Computed values

With LAK on r²SCAN geometries, we obtain for an O atom (bonded to 2 Ga and 1 Zn; 3.92 Å from the defect) at interstitial H (charge -1; as a hydroxyl; nearest metals Ga at 2.2 Å, Zn at 2.4 Å, Ga at 2.4 Å, In at 2.9 Å and Ga at 3.0 Å) in InGaZnO4 with an amorphous structure (remark: such values missed their lab check; a learned potential made the glass; metals trap two of the electrons, and in HSE06 such forms are almost never as stable as charge +1; includes a lasting rearrangement of the glass) a quadrupole coupling C_Q of ¹⁷O of 5.10 MHz.